According to r2SCAN+rVV10, 1T-tantalum diselenide [P$\bar{3}$m1, #164] has a total magnetic moment per atom of 0.00 μB per atom.
At the DFT-PBE level, the lithium copper aluminum sulfide LiCuAl$_2$S$_4$ [I$\bar{4}$, #82] shows a total magnetic moment per atom of 0.00 μB per atom.
According to DFT-PBEsol, kagome metal CsTi$_3$Bi$_5$ has a total magnetic moment per atom of 0.00 μB per atom.
At the r2SCAN+rVV10 level, B1 rubidium fluoride shows a total magnetic moment per atom of 0.00 μB per atom.
At the DFT (r2SCAN) level, the barium magnesium beryllium fluoride BaMgBeF$_6$ [F$\bar{4}$3m, #216] shows a total magnetic moment per atom of 0.00 μB per atom.
According to r2SCAN+U, the radium bismuth cobalt oxide Ra$_2$BiCoO$_6$ [Cm, #8] (remark: the magnetic order is undecided) has a total magnetic moment per atom of 0.00 μB per atom.
At the r2SCAN+rVV10 level, RbVP$_2$S$_7$ [C2, #5] shows a total magnetic moment per atom of 0.00 μB per atom.
According to DFT (r2SCAN), YOsIr [Imma] has a total magnetic moment per atom of 0.00 μB per atom.
At the r2SCAN+rVV10 level, MnAs$_2$Se$_2$S$_2$ [C2/c, #15] shows a total magnetic moment per atom of 0.00 μB per atom.
At the DFT (r2SCAN) level, the lithium silver germanide Li$_4$Ag$_3$Ge [Pmmn, #59] shows a total magnetic moment per atom of 0.00 μB per atom.
According to r2SCAN+rVV10, anti-CdI2-type dititanium oxide [P$\bar{3}$m1, #164] has a total magnetic moment per atom of 0.00 μB per atom.
According to r2SCAN+D3, BiTeI (bismuth telluride iodide) [P6$_3$mc, #186] has a total magnetic moment per atom of 0.00 μB per atom.
According to DFT (r2SCAN), CsOH·4H$_2$O [P1, #1] has a total magnetic moment per atom of 0.00 μB per atom.
According to DFT-PBE, Rb4PdSn4 [C2/c] has a total magnetic moment per atom of 0.00 μB per atom.
According to DFT (r2SCAN), NbOF3 [Cmcm] has a total magnetic moment per atom of 0.00 μB per atom.
At the DFT (r2SCAN) level, the rubidium beryllium fluoride RbBeF$_3$ [P2$_1$2$_1$2$_1$, #19] shows a total magnetic moment per atom of 0.00 μB per atom.